Relaxed structures from a DFT study of Mg at the Σ3 (111)[1-10] symmetric tilt grain boundary in fcc Ir

They can include metastable forms and reference structures, such as a clean host or a free molecule. Learned potentials proposed many of the starting structures, and made any amorphous part.

A periodic cell (Ir143Mg), relaxed in r2SCAN with the first 12 atoms held:
144
Lattice="8.1564 -4.7091 0 8.1564 4.7091 0 0 0 26.646" pbc="T T T"
Ir 6.118 -3.532 0
Ir 8.836 -3.532 0
Ir 2.04 -1.177 0
Ir 4.758 -1.177 0
Ir 7.477 -1.177 0
Ir 10.196 -1.177 0
Ir 12.914 -1.177 0
Ir 3.399 1.177 0
Ir 6.117 1.177 0
Ir 8.836 1.177 0
Ir 11.555 1.177 0
Ir 7.477 3.532 0
Ir 6.118 -1.962 2.229
Ir 8.838 -1.963 2.229
Ir 11.556 -1.963 2.229
Ir 2.04 0.393 2.229
Ir 4.761 0.391 2.231
Ir 7.477 0.392 2.229
Ir 10.197 0.394 2.23
Ir 12.916 0.392 2.229
Ir 15.633 0.391 2.23
Ir 6.119 2.747 2.229
Ir 8.837 2.746 2.229
Ir 11.556 2.745 2.229
Ir 4.758 -2.747 4.437
Ir 7.477 -2.748 4.433
Ir 10.196 -2.747 4.441
Ir 0.679 -0.393 4.433
Ir 3.4 -0.393 4.433
Ir 6.122 -0.395 4.446
Ir 8.837 -0.392 4.433
Ir 11.555 -0.392 4.433
Ir 14.27 -0.395 4.445
Ir 4.759 1.961 4.433
Ir 7.477 1.962 4.437
Ir 10.196 1.966 4.445
Ir 7.472 -1.175 6.649
Ir 12.923 -1.174 6.649
Ir 10.197 3.523 6.649
Ir 6.122 -3.529 6.663
Ir 8.839 -3.532 6.662
Ir 4.754 -1.177 6.663
Ir 10.197 -1.18 6.662
Ir 3.398 1.178 6.661
Ir 6.115 1.181 6.663
Ir 8.836 1.172 6.663
Ir 11.558 1.171 6.662
Ir 7.483 3.532 6.662
Ir 7.49 -4.312 8.896
Ir 6.12 -1.96 8.886
Ir 8.833 -1.96 8.873
Ir 11.563 -1.959 8.871
Ir 2.041 0.384 8.872
Ir 4.749 0.398 8.896
Ir 7.476 0.389 8.886
Ir 10.198 0.379 8.896
Ir 12.918 0.39 8.886
Ir 6.119 2.749 8.886
Ir 8.84 2.745 8.886
Ir 11.555 2.745 8.886
Ir 4.76 -2.749 11.092
Ir 7.48 -2.748 11.095
Mg 10.198 -2.748 11.116
Ir 0.683 -0.393 11.096
Ir 3.4 -0.393 11.095
Ir 6.12 -0.394 11.095
Ir 8.839 -0.395 11.095
Ir 11.558 -0.395 11.096
Ir 14.276 -0.393 11.095
Ir 4.759 1.962 11.095
Ir 7.479 1.962 11.092
Ir 10.197 1.961 11.095
Ir 6.121 -3.533 13.322
Ir 8.826 -3.541 13.335
Ir 2.042 -1.168 13.314
Ir 4.761 -1.178 13.322
Ir 7.49 -1.185 13.314
Ir 10.198 -1.164 13.335
Ir 12.907 -1.185 13.314
Ir 3.414 1.168 13.334
Ir 6.12 1.176 13.322
Ir 8.839 1.175 13.322
Ir 11.558 1.175 13.322
Ir 7.481 3.53 13.322
Ir 10.197 -2.748 15.527
Ir 4.759 -2.748 15.553
Ir 7.476 -2.745 15.556
Ir 3.398 -0.397 15.556
Ir 6.12 -0.394 15.555
Ir 8.834 -0.393 15.556
Ir 11.561 -0.393 15.555
Ir 14.275 -0.394 15.554
Ir 4.762 1.964 15.556
Ir 7.478 1.962 15.553
Ir 10.198 1.962 15.554
Ir 8.839 4.312 15.555
Ir 7.477 -4.317 17.764
Ir 3.399 -1.963 17.761
Ir 6.119 -1.962 17.762
Ir 8.839 -1.964 17.761
Ir 11.554 -1.964 17.76
Ir 2.04 0.394 17.76
Ir 4.758 0.392 17.764
Ir 7.478 0.392 17.762
Ir 10.196 0.392 17.764
Ir 12.915 0.392 17.762
Ir 6.118 2.747 17.761
Ir 8.837 2.747 17.762
Ir 6.119 -3.533 19.985
Ir 8.837 -3.532 19.984
Ir 2.04 -1.178 19.986
Ir 4.759 -1.179 19.985
Ir 7.478 -1.178 19.985
Ir 10.197 -1.178 19.984
Ir 12.916 -1.178 19.986
Ir 3.4 1.177 19.985
Ir 6.119 1.177 19.985
Ir 8.837 1.177 19.985
Ir 11.557 1.177 19.985
Ir 7.478 3.531 19.985
Ir 4.759 -2.748 22.207
Ir 7.479 -2.747 22.208
Ir 10.197 -2.748 22.207
Ir 0.681 -0.393 22.209
Ir 3.399 -0.392 22.208
Ir 6.118 -0.393 22.206
Ir 8.837 -0.394 22.208
Ir 11.556 -0.393 22.209
Ir 14.274 -0.393 22.207
Ir 4.758 1.962 22.208
Ir 7.478 1.962 22.207
Ir 10.197 1.962 22.207
Ir 7.476 -4.317 24.417
Ir 3.398 -1.962 24.416
Ir 6.117 -1.962 24.416
Ir 8.836 -1.962 24.417
Ir 11.554 -1.962 24.417
Ir 2.039 0.393 24.417
Ir 4.757 0.393 24.416
Ir 7.476 0.393 24.416
Ir 10.195 0.393 24.417
Ir 12.914 0.393 24.416
Ir 6.117 2.748 24.417
Ir 8.835 2.747 24.416

A periodic cell (Ir143Mg), relaxed in r2SCAN with the first 12 atoms held:
144
Lattice="8.1564 -4.7091 0 8.1564 4.7091 0 0 0 26.646" pbc="T T T"
Ir 6.118 -3.532 0
Ir 8.836 -3.532 0
Ir 2.04 -1.177 0
Ir 4.758 -1.177 0
Ir 7.477 -1.177 0
Ir 10.196 -1.177 0
Ir 12.914 -1.177 0
Ir 3.399 1.177 0
Ir 6.117 1.177 0
Ir 8.836 1.177 0
Ir 11.555 1.177 0
Ir 7.477 3.532 0
Ir 7.479 -4.316 2.228
Ir 3.399 -1.963 2.231
Ir 6.118 -1.963 2.23
Ir 8.837 -1.964 2.228
Ir 11.556 -1.962 2.23
Ir 2.039 0.393 2.228
Ir 4.759 0.392 2.231
Ir 7.477 0.392 2.23
Ir 10.196 0.392 2.23
Ir 12.915 0.392 2.23
Ir 6.118 2.747 2.23
Ir 8.837 2.747 2.23
Ir 4.758 -2.746 4.437
Ir 7.478 -2.748 4.439
Ir 10.196 -2.748 4.438
Ir 0.68 -0.392 4.438
Ir 3.401 -0.394 4.44
Ir 6.117 -0.393 4.437
Ir 8.837 -0.391 4.439
Ir 11.556 -0.392 4.437
Ir 14.273 -0.394 4.439
Ir 4.759 1.962 4.438
Ir 7.478 1.961 4.437
Ir 10.196 1.961 4.437
Ir 6.12 -3.533 6.658
Ir 8.838 -3.533 6.667
Ir 2.04 -1.177 6.658
Ir 4.762 -1.18 6.669
Ir 7.479 -1.179 6.658
Ir 10.195 -1.179 6.658
Ir 12.913 -1.18 6.668
Ir 3.399 1.177 6.658
Ir 6.119 1.177 6.66
Ir 8.838 1.18 6.668
Ir 11.556 1.176 6.66
Ir 7.478 3.533 6.658
Ir 7.48 -4.317 8.889
Ir 6.111 -1.958 8.87
Ir 8.838 -1.965 8.889
Ir 11.567 -1.957 8.87
Ir 2.04 0.392 8.888
Ir 4.756 0.395 8.887
Ir 7.476 0.387 8.886
Ir 10.2 0.387 8.886
Ir 12.919 0.395 8.886
Ir 6.125 2.746 8.886
Ir 8.838 2.735 8.87
Ir 11.552 2.747 8.887
Ir 4.762 -2.745 11.094
Ir 7.475 -2.746 11.095
Ir 10.2 -2.745 11.093
Ir 3.387 -0.386 11.103
Ir 6.118 -0.397 11.094
Ir 8.838 -0.408 11.103
Ir 11.556 -0.397 11.094
Ir 14.288 -0.386 11.103
Ir 4.756 1.964 11.096
Ir 7.481 1.963 11.094
Ir 10.193 1.963 11.096
Ir 8.837 4.312 11.093
Mg 8.839 -3.535 13.322
Ir 2.053 -1.185 13.323
Ir 4.76 -1.178 13.322
Ir 7.479 -1.166 13.322
Ir 10.199 -1.164 13.322
Ir 12.917 -1.178 13.322
Ir 3.412 1.17 13.323
Ir 6.121 1.176 13.322
Ir 8.838 1.175 13.322
Ir 11.558 1.175 13.322
Ir 14.266 1.17 13.322
Ir 7.467 3.523 13.322
Ir 3.388 -0.386 15.542
Ir 8.839 -0.408 15.542
Ir 14.289 -0.386 15.542
Ir 4.757 1.964 15.55
Ir 4.763 -2.746 15.551
Ir 7.475 -2.746 15.551
Ir 10.201 -2.745 15.551
Ir 6.119 -0.397 15.551
Ir 11.557 -0.397 15.551
Ir 7.481 1.963 15.551
Ir 10.194 1.962 15.55
Ir 8.837 4.311 15.551
Ir 7.478 -4.317 17.757
Ir 6.11 -1.958 17.776
Ir 8.837 -1.964 17.757
Ir 11.566 -1.958 17.775
Ir 2.039 0.393 17.756
Ir 4.756 0.396 17.759
Ir 7.475 0.388 17.759
Ir 10.198 0.387 17.759
Ir 12.918 0.396 17.759
Ir 6.124 2.747 17.759
Ir 8.838 2.735 17.775
Ir 11.551 2.747 17.759
Ir 6.12 -3.533 19.988
Ir 8.837 -3.533 19.978
Ir 2.04 -1.177 19.988
Ir 4.762 -1.179 19.976
Ir 7.479 -1.179 19.988
Ir 10.196 -1.178 19.988
Ir 12.913 -1.18 19.977
Ir 3.399 1.176 19.988
Ir 6.119 1.177 19.986
Ir 8.838 1.18 19.977
Ir 11.556 1.176 19.986
Ir 7.478 3.532 19.988
Ir 4.758 -2.747 22.208
Ir 7.479 -2.748 22.207
Ir 10.196 -2.748 22.207
Ir 0.681 -0.392 22.207
Ir 3.401 -0.394 22.205
Ir 6.117 -0.393 22.208
Ir 8.838 -0.391 22.206
Ir 11.557 -0.393 22.208
Ir 14.273 -0.394 22.206
Ir 4.76 1.962 22.208
Ir 7.478 1.961 22.208
Ir 10.196 1.961 22.208
Ir 7.478 -4.316 24.418
Ir 3.398 -1.962 24.416
Ir 6.117 -1.962 24.416
Ir 8.836 -1.963 24.418
Ir 11.555 -1.962 24.416
Ir 2.038 0.393 24.418
Ir 4.758 0.393 24.415
Ir 7.477 0.393 24.416
Ir 10.196 0.392 24.416
Ir 12.914 0.393 24.416
Ir 6.117 2.747 24.416
Ir 8.836 2.747 24.416

A slab (Ir143Mg), relaxed in r2SCAN with the first 12 atoms held:
144
Lattice="8.1564 -4.7091 0 8.1564 4.7091 0 0 0 37.32" pbc="T T F"
Ir 6.118 -3.532 19.77
Ir 8.836 -3.532 19.77
Ir 2.04 -1.178 19.77
Ir 4.759 -1.178 19.77
Ir 7.477 -1.178 19.77
Ir 10.196 -1.178 19.77
Ir 12.915 -1.178 19.77
Ir 3.399 1.177 19.77
Ir 6.118 1.177 19.77
Ir 8.837 1.177 19.77
Ir 11.556 1.177 19.77
Ir 7.477 3.531 19.77
Ir 6.117 -3.532 6.501
Ir 8.836 -3.532 6.501
Ir 2.039 -1.177 6.501
Ir 4.757 -1.177 6.501
Ir 7.476 -1.177 6.501
Ir 10.195 -1.177 6.501
Ir 12.914 -1.177 6.501
Ir 3.398 1.177 6.501
Ir 6.117 1.177 6.501
Ir 8.835 1.177 6.501
Ir 11.554 1.177 6.501
Ir 7.476 3.532 6.501
Ir 4.757 -2.747 8.671
Ir 7.476 -2.747 8.672
Ir 10.195 -2.747 8.671
Ir 0.679 -0.392 8.672
Ir 3.398 -0.392 8.672
Ir 6.117 -0.392 8.671
Ir 8.835 -0.392 8.672
Ir 11.554 -0.392 8.672
Ir 14.273 -0.392 8.672
Ir 4.757 1.962 8.672
Ir 7.476 1.962 8.671
Ir 10.195 1.962 8.672
Ir 7.477 -4.317 10.879
Ir 3.398 -1.962 10.879
Ir 6.117 -1.962 10.879
Ir 8.836 -1.962 10.879
Ir 11.555 -1.962 10.879
Ir 2.039 0.392 10.879
Ir 4.758 0.392 10.879
Ir 7.477 0.392 10.879
Ir 10.195 0.392 10.879
Ir 12.914 0.392 10.879
Ir 6.117 2.747 10.879
Ir 8.836 2.747 10.879
Ir 6.118 -3.532 13.108
Ir 8.837 -3.532 13.107
Ir 2.04 -1.178 13.108
Ir 4.758 -1.178 13.108
Ir 7.477 -1.178 13.108
Ir 10.196 -1.178 13.107
Ir 12.915 -1.178 13.108
Ir 3.399 1.177 13.107
Ir 6.118 1.177 13.108
Ir 8.837 1.177 13.108
Ir 11.555 1.177 13.108
Ir 7.477 3.531 13.108
Ir 4.757 -2.747 15.331
Ir 7.476 -2.747 15.331
Ir 10.195 -2.747 15.33
Ir 0.68 -0.392 15.331
Ir 3.398 -0.392 15.331
Ir 6.117 -0.392 15.331
Ir 8.835 -0.393 15.331
Ir 11.555 -0.393 15.331
Ir 14.274 -0.392 15.332
Ir 4.757 1.962 15.331
Ir 7.476 1.962 15.331
Ir 10.195 1.962 15.332
Ir 7.477 -4.317 17.542
Ir 3.398 -1.962 17.542
Ir 6.117 -1.962 17.541
Ir 8.836 -1.962 17.541
Ir 11.554 -1.962 17.541
Ir 2.039 0.393 17.541
Ir 4.758 0.393 17.542
Ir 7.476 0.393 17.541
Ir 10.195 0.392 17.542
Ir 12.914 0.393 17.541
Ir 6.117 2.747 17.541
Ir 8.836 2.747 17.541
Ir 3.396 -1.961 22.001
Ir 6.115 -1.961 22.001
Ir 8.836 -1.962 22
Ir 11.551 -1.962 22
Ir 2.037 0.395 22
Ir 4.759 0.392 22.003
Ir 7.475 0.393 22.001
Ir 10.194 0.397 22.003
Ir 12.912 0.393 22.001
Ir 15.628 0.392 22.003
Ir 6.115 2.748 22.001
Ir 8.834 2.749 22.001
Ir 4.757 -2.747 24.205
Ir 7.477 -2.747 24.209
Ir 10.194 -2.746 24.218
Ir 0.678 -0.39 24.209
Ir 3.398 -0.39 24.209
Ir 6.121 -0.395 24.219
Ir 8.837 -0.392 24.209
Ir 11.552 -0.392 24.209
Ir 14.268 -0.395 24.22
Ir 4.755 1.962 24.209
Ir 7.476 1.963 24.205
Ir 10.195 1.969 24.22
Ir 6.122 -3.524 26.44
Ir 8.838 -3.531 26.447
Ir 4.749 -1.177 26.441
Ir 7.474 -1.176 26.432
Ir 10.196 -1.179 26.447
Ir 12.918 -1.175 26.432
Ir 3.397 1.178 26.446
Ir 6.113 1.185 26.441
Ir 8.832 1.17 26.44
Ir 11.559 1.17 26.44
Ir 7.485 3.532 26.44
Ir 10.196 3.528 26.432
Ir 6.119 -1.951 28.634
Ir 7.468 0.386 28.634
Ir 12.923 0.386 28.633
Ir 8.846 2.743 28.633
Ir 11.544 2.743 28.634
Ir 6.115 2.759 28.634
Ir 7.491 -4.308 28.66
Ir 8.855 -1.973 28.677
Ir 11.534 -1.973 28.678
Ir 2.038 0.417 28.678
Ir 4.742 0.402 28.66
Ir 10.195 0.376 28.66
Ir 7.439 -2.759 30.808
Ir 4.756 -2.745 30.82
Ir 3.426 -0.417 30.808
Ir 6.126 -0.397 30.816
Ir 8.828 -0.353 30.808
Ir 11.56 -0.354 30.808
Ir 14.264 -0.397 30.818
Ir 4.793 1.951 30.808
Ir 7.474 1.963 30.82
Ir 10.195 1.973 30.818
Ir 8.806 4.293 30.808
Mg 10.193 -2.746 31.328

A slab (Ir143Mg), relaxed in r2SCAN with the first 12 atoms held:
144
Lattice="8.1564 -4.7091 0 8.1564 4.7091 0 0 0 37.32" pbc="T T F"
Ir 6.118 -3.532 19.77
Ir 8.836 -3.532 19.77
Ir 2.04 -1.178 19.77
Ir 4.759 -1.178 19.77
Ir 7.477 -1.178 19.77
Ir 10.196 -1.178 19.77
Ir 12.915 -1.178 19.77
Ir 3.399 1.177 19.77
Ir 6.118 1.177 19.77
Ir 8.837 1.177 19.77
Ir 11.556 1.177 19.77
Ir 7.477 3.531 19.77
Ir 6.117 -3.532 6.502
Ir 8.836 -3.532 6.502
Ir 2.039 -1.177 6.502
Ir 4.758 -1.177 6.502
Ir 7.476 -1.177 6.502
Ir 10.195 -1.177 6.502
Ir 12.914 -1.177 6.502
Ir 3.398 1.177 6.502
Ir 6.117 1.177 6.502
Ir 8.836 1.177 6.502
Ir 11.555 1.177 6.502
Ir 7.476 3.532 6.502
Ir 4.757 -2.747 8.672
Ir 7.476 -2.747 8.672
Ir 10.195 -2.747 8.672
Ir 0.679 -0.392 8.672
Ir 3.398 -0.392 8.672
Ir 6.117 -0.392 8.672
Ir 8.836 -0.392 8.672
Ir 11.554 -0.392 8.672
Ir 14.273 -0.392 8.672
Ir 4.758 1.962 8.672
Ir 7.476 1.962 8.672
Ir 10.195 1.962 8.672
Ir 7.477 -4.317 10.88
Ir 3.399 -1.962 10.88
Ir 6.118 -1.962 10.88
Ir 8.836 -1.962 10.88
Ir 11.555 -1.962 10.879
Ir 2.039 0.392 10.88
Ir 4.758 0.392 10.88
Ir 7.477 0.392 10.879
Ir 10.196 0.392 10.88
Ir 12.914 0.392 10.879
Ir 6.117 2.747 10.88
Ir 8.836 2.747 10.879
Ir 6.118 -3.532 13.108
Ir 8.837 -3.532 13.108
Ir 2.04 -1.178 13.108
Ir 4.758 -1.178 13.108
Ir 7.477 -1.178 13.108
Ir 10.196 -1.178 13.108
Ir 12.915 -1.178 13.108
Ir 3.399 1.177 13.108
Ir 6.118 1.177 13.108
Ir 8.837 1.177 13.108
Ir 11.556 1.177 13.108
Ir 7.478 3.531 13.108
Ir 4.758 -2.747 15.331
Ir 7.476 -2.747 15.331
Ir 10.195 -2.747 15.331
Ir 0.679 -0.392 15.331
Ir 3.398 -0.392 15.331
Ir 6.117 -0.392 15.331
Ir 8.836 -0.392 15.332
Ir 11.555 -0.392 15.331
Ir 14.273 -0.392 15.332
Ir 4.758 1.962 15.331
Ir 7.476 1.962 15.331
Ir 10.195 1.962 15.331
Ir 7.476 -4.316 17.541
Ir 3.398 -1.963 17.54
Ir 6.117 -1.962 17.543
Ir 8.835 -1.962 17.541
Ir 11.555 -1.962 17.541
Ir 2.039 0.392 17.541
Ir 4.758 0.393 17.54
Ir 7.477 0.392 17.543
Ir 10.195 0.392 17.543
Ir 12.914 0.392 17.543
Ir 6.117 2.747 17.543
Ir 8.836 2.746 17.541
Ir 3.398 -1.96 21.996
Ir 6.118 -1.963 22.008
Ir 8.835 -1.96 21.996
Ir 11.551 -1.96 21.996
Ir 2.037 0.393 22.005
Ir 4.756 0.392 21.996
Ir 7.475 0.393 22.002
Ir 10.194 0.397 22.008
Ir 12.912 0.393 22.002
Ir 15.631 0.392 21.996
Ir 6.112 2.746 22.008
Ir 8.832 2.749 21.996
Ir 7.47 -2.743 24.2
Ir 10.194 -2.748 24.212
Ir 0.679 -0.391 24.212
Ir 3.395 -0.391 24.213
Ir 6.113 -0.389 24.212
Ir 8.833 -0.395 24.212
Ir 11.554 -0.395 24.212
Ir 14.274 -0.389 24.212
Ir 4.762 1.966 24.2
Ir 7.478 1.964 24.212
Ir 10.194 1.957 24.2
Ir 12.909 1.964 24.212
Ir 8.827 -3.527 26.427
Ir 7.476 -1.176 26.446
Ir 12.914 -1.176 26.446
Ir 3.408 1.184 26.427
Ir 6.119 1.177 26.446
Ir 8.835 1.177 26.446
Ir 11.556 1.176 26.446
Ir 14.272 1.177 26.446
Ir 10.194 3.52 26.427
Ir 4.743 -1.169 26.451
Ir 10.195 -1.195 26.45
Ir 7.491 3.54 26.45
Ir 6.112 -1.96 28.645
Ir 7.476 0.393 28.645
Ir 10.193 0.389 28.644
Ir 12.913 0.392 28.645
Ir 6.119 2.75 28.644
Ir 7.483 -4.314 28.656
Ir 3.392 -1.955 28.656
Ir 8.837 -1.969 28.656
Ir 11.551 -1.969 28.658
Mg 2.038 0.393 28.658
Ir 4.748 0.394 28.656
Ir 8.84 2.754 28.658
Ir 7.492 -2.756 30.811
Ir 10.194 -2.755 30.828
Ir 0.686 -0.387 30.828
Ir 3.39 -0.388 30.83
Ir 6.119 -0.387 30.811
Ir 8.827 -0.392 30.812
Ir 11.559 -0.39 30.811
Ir 14.268 -0.386 30.812
Ir 4.739 1.952 30.809
Ir 7.477 1.957 30.811
Ir 10.195 1.983 30.809
Ir 12.91 1.957 30.811

A slab (Ir143Mg), relaxed in r2SCAN with the first 12 atoms held:
144
Lattice="8.1564 -4.7091 0 8.1564 4.7091 0 0 0 37.32" pbc="T T F"
Ir 6.118 -3.532 19.77
Ir 8.836 -3.532 19.77
Ir 2.04 -1.178 19.77
Ir 4.759 -1.178 19.77
Ir 7.477 -1.178 19.77
Ir 10.196 -1.178 19.77
Ir 12.915 -1.178 19.77
Ir 3.399 1.177 19.77
Ir 6.118 1.177 19.77
Ir 8.837 1.177 19.77
Ir 11.556 1.177 19.77
Ir 7.477 3.531 19.77
Mg 8.834 -3.531 5.996
Ir 4.767 -1.183 6.506
Ir 12.905 -1.183 6.504
Ir 7.468 -1.138 6.515
Ir 10.202 -1.139 6.515
Ir 3.435 1.165 6.515
Ir 6.115 1.177 6.502
Ir 8.836 1.188 6.504
Ir 11.553 1.179 6.502
Ir 14.235 1.165 6.515
Ir 7.446 3.506 6.515
Ir 10.224 3.506 6.515
Ir 7.496 -2.758 8.644
Ir 10.175 -2.759 8.643
Ir 0.679 -0.369 8.644
Ir 4.76 -2.736 8.689
Ir 3.383 -0.384 8.663
Ir 6.109 -0.4 8.689
Ir 8.836 -0.409 8.662
Ir 11.564 -0.399 8.689
Ir 14.288 -0.384 8.662
Ir 4.756 1.974 8.688
Ir 7.487 1.957 8.689
Ir 10.184 1.957 8.688
Ir 7.478 -4.316 10.874
Ir 6.114 -1.961 10.89
Ir 8.836 -1.964 10.874
Ir 11.558 -1.961 10.89
Ir 2.037 0.393 10.875
Ir 4.753 0.4 10.881
Ir 7.472 0.385 10.882
Ir 10.2 0.385 10.882
Ir 12.919 0.4 10.882
Ir 6.126 2.747 10.882
Ir 8.836 2.743 10.89
Ir 11.546 2.747 10.881
Ir 6.12 -3.534 13.111
Ir 8.837 -3.533 13.1
Ir 2.04 -1.176 13.11
Ir 4.763 -1.181 13.1
Ir 7.479 -1.179 13.111
Ir 10.194 -1.179 13.111
Ir 12.911 -1.181 13.1
Ir 3.398 1.175 13.11
Ir 6.119 1.177 13.115
Ir 8.837 1.182 13.1
Ir 11.556 1.176 13.115
Ir 7.477 3.533 13.111
Ir 4.758 -2.747 15.332
Ir 7.479 -2.748 15.333
Ir 10.193 -2.748 15.334
Ir 0.68 -0.39 15.334
Ir 3.4 -0.394 15.33
Ir 6.117 -0.393 15.332
Ir 8.836 -0.39 15.33
Ir 11.554 -0.393 15.332
Ir 14.272 -0.394 15.33
Ir 4.757 1.962 15.332
Ir 7.477 1.963 15.332
Ir 10.195 1.963 15.332
Ir 7.477 -4.317 17.544
Ir 3.398 -1.962 17.541
Ir 6.117 -1.962 17.541
Ir 8.836 -1.963 17.544
Ir 11.555 -1.962 17.541
Ir 2.038 0.393 17.544
Ir 4.758 0.392 17.541
Ir 7.477 0.392 17.54
Ir 10.195 0.392 17.541
Ir 12.914 0.392 17.54
Ir 6.117 2.747 17.541
Ir 8.836 2.747 17.541
Ir 7.475 -4.316 22.001
Ir 3.396 -1.961 22.001
Ir 6.115 -1.961 22.002
Ir 8.834 -1.961 22.001
Ir 11.553 -1.961 22.002
Ir 2.037 0.394 22.001
Ir 4.756 0.394 22.001
Ir 7.474 0.393 22.001
Ir 10.194 0.393 22.001
Ir 12.912 0.394 22.001
Ir 6.115 2.748 22.002
Ir 8.834 2.748 22.002
Ir 4.756 -2.746 24.211
Ir 7.475 -2.746 24.211
Ir 10.193 -2.746 24.211
Ir 0.678 -0.391 24.211
Ir 3.396 -0.392 24.21
Ir 6.115 -0.392 24.211
Ir 8.834 -0.391 24.211
Ir 11.553 -0.392 24.211
Ir 14.272 -0.392 24.211
Ir 4.756 1.963 24.211
Ir 7.475 1.963 24.211
Ir 10.193 1.963 24.211
Ir 6.117 -3.532 26.442
Ir 8.836 -3.532 26.441
Ir 2.038 -1.177 26.442
Ir 4.757 -1.177 26.442
Ir 7.476 -1.177 26.442
Ir 10.195 -1.177 26.442
Ir 12.914 -1.177 26.442
Ir 3.398 1.177 26.442
Ir 6.117 1.177 26.442
Ir 8.836 1.177 26.442
Ir 11.554 1.177 26.442
Ir 7.476 3.532 26.442
Ir 7.475 -4.316 28.649
Ir 3.397 -1.961 28.649
Ir 6.115 -1.961 28.648
Ir 8.834 -1.961 28.649
Ir 11.553 -1.961 28.648
Ir 2.037 0.393 28.648
Ir 4.756 0.393 28.649
Ir 7.475 0.393 28.649
Ir 10.194 0.393 28.649
Ir 12.912 0.393 28.649
Ir 6.115 2.748 28.649
Ir 8.834 2.748 28.648
Ir 4.756 -2.746 30.819
Ir 7.475 -2.746 30.819
Ir 10.194 -2.746 30.819
Ir 0.678 -0.392 30.819
Ir 3.397 -0.392 30.819
Ir 6.116 -0.392 30.819
Ir 8.834 -0.392 30.819
Ir 11.553 -0.392 30.819
Ir 14.272 -0.392 30.819
Ir 4.756 1.963 30.819
Ir 7.475 1.963 30.819
Ir 10.194 1.963 30.819
